r2SCAN predicts that Ti diffusion along the (11-24)[1-100] symmetric tilt grain boundary in hcp Ru (remark: this method missed its lab check) has a migration barrier of the pair of substitutional Ti and a vacancy on Ru sites (along [1-100]) of 2.20 eV, a migration barrier of the pair of substitutional Ti and a vacancy on Ru sites (along [22-4-3]) of 2.23 eV, a migration barrier of the Ti interstitial or interstitialcy (along [1-100]) of 1.75 eV and a migration barrier of the Ti interstitial or interstitialcy (along [22-4-3]) of 1.62 eV.
PBEsol on rescaled r2SCAN geometries predicts that cleavage through a sheet of Te on N sites in the (10-10) plane of AlN (P63mc) (wurtzite structure, 1.62 Te per nm² or 1 per 4 primitive cells of the plane, neutral cell, cut between atomic planes 1.79 Å apart, with Al and N outermost on both sides) (remark: not checked against measurements; may depend on the slab's thickness) has a change in the relaxed work of separation per Te atom (its segregation energy from the crystal to the new surface, negative if it embrittles) of -7.29 eV, a relative change in the relaxed work of separation (from the pure crystal's) of -40.1 % and a relaxed work of separation (both faces together) of 2.81 J/m².
PBE0-D3(BJ)//ωB97X-D3(BJ) gives the gas-phase protolysis Pt(acac)2 + HN(CH3)2 → Pt(N(CH3)2)(acac) + Hacac (Hacac: acetylacetone (enol), acac: acetylacetonate) (remark: the same calculation in ωB97M-V missed its lab check on activation energies; the saddle lies below the separated products) an activation enthalpy at 298 K (from separated reactants, singlet path) of 88.9 kJ/mol.
HSE06 predicts that a substitutional Co dopant (CoC) in diamond (carbon) (spin magnetic moments of 0 and 1 μB in charge states +1 and 0, respectively) has a transition level above valence band (+1/0) of 1.87 eV and a transition level below conduction band (+1/0) of 3.42 eV.
RPBE//rev-vdW-DF2 predicts that the reaction RhCl(PF3)2* → Rh(PF3)2* + Cl* on Rh(111) precovered with 6.4 CH3 per nm² (1.57 nm² cell) (remark: the saddle has no imaginary mode on a rigid slab; any barrier to entering the layer is left out) has an energy of the transition state relative to the gas-phase reactant of -0.26 eV.
optB88-vdW//rev-vdW-DF2 predicts that CH$_{3}$CH(CH$_{3}$)OH(ads) → CH$_{3}$CH(CH$_{3}$)O(ads) + H(ads) on Mo(110) at a CH$_{2}$CHCH$_{2}$ precoverage of 2.7 nm⁻² (periodic surface cell of 1.12 square nanometres) (remark: the same calculation in rev-vdW-DF2 missed its lab check on clean surfaces' barriers; the barrier may be too high, as the path starts above the reactants' lowest state; any barrier to entering the layer is left out) has an energy of the transition state relative to the gas-phase reactant of -0.34 eV.
r2SCAN+rVV10 gives the band of the Ti-N stretch of N bonded to Hf and five Ti (mixed with the motion of the slab's own bonds; one mode per cell) at the reacting site after the step HfCl4 → HfCl3* + Cl* on clean TiN(100) (slab model with a cell area of 1.2 nm²) (remark: not checked against measurements; the product may have lower forms) an infrared intensity (per cell, field normal to the surface) of 0.1 km/mol.
r2SCAN+rVV10 gives the ligand transfer O* + MoF6 → O-MoF5* + F*, which hands F to a top Hf atom (originally bonded to 5 O) on uncovered amorphous HfO$_{2}$ surface (in-plane supercell area: 1.19 nm2) (remark: one patch of a glass that a learned potential made) a zero-point correction to the adsorption energy before reaction of 0.05 eV and a zero-point correction to the reaction energy (from the separated reactants to the product) of 0.03 eV.
r2SCAN+rVV10 gives the etch step (*CH2)SiF(CH3)2 + H2O(g) → *CH3 + SiF(CH3)2(OH)(g) (H2O breaking the last Si-C back bond) on OH-terminated SiO$_{2}$(101) (α-cristobalite, single silanols, 4.9 OH nm⁻²) (lateral cell size: 1.63 nm²) a highest occupied level of the slab (before the step, relative to vacuum) of -7.63 eV, a lowest unoccupied level of the slab (before the step, relative to vacuum) of -1.11 eV and a change in the cell's outward dipole (at the transition state, from the surface before the step) of -0.19 e Å.
optB88-vdW//rev-vdW-DF2 predicts that the bond-breaking step that turns adsorbed SiClI$_{3}$ into adsorbed SiClI$_{2}$ plus iodine adatom on Co/Si-terminated CoSi$_{2}$(110) (remark: not checked against measurements) has a reaction energy (each species adsorbed separately) of -1.39 eV.
PBEsol on r2SCAN geometries gives interstitial Os ($\mathrm{Os_{i}}$) in hexagonal Ta$_{2}$AlC (P6$_{3}$/mmc, no. 194) (remark: not checked against measurements) a solution energy (against bulk Os) of 1.83 eV.
r2SCAN+rVV10//rev-vdW-DF2 gives NiCl2 adsorbed on Al/Ni-terminated NiAl(110) precovered with 7.5 Cl per nm² (0.94 nm² cell) (remark: the same calculation in rev-vdW-DF2 missed its lab check on clean surfaces; an adsorbed state may be short-lived) an adsorption energy (negative if bound) of -1.97 eV and a change in adsorption energy from the clean surface (positive if weaker) of 0.79 eV.